Calculated properties

ZrPdGa (P63/mmc) was studied in PET-OMat-S (machine-learned potential), where its lowest optical phonon at the zone centre (negative if imaginary) equals 76.56 cm⁻¹. YCuSi (P4/nmm) was studied in HSE06 hybrid DFT, where its calculated band gap equals 0.00 eV.